crystal & system & functional & remark & ¹⁷O quadrupole coupling constant [MHz] \\
\hline
monoclinic gallium(III) oxide & Cu-on-Ga substitution, charge -1, spin 1/2, on the Ga site with 6 O at a mean 2.00 Å, about C1 symmetry, nucleus: O with 3 Ga at 1.84 to 2.02 Å and 1 Cu at 2.21 Å, 2.21 Å from the atom with the most spin & r²SCAN on HSE06 geometries & the sign means little, as η is near 1 & 3.17 \\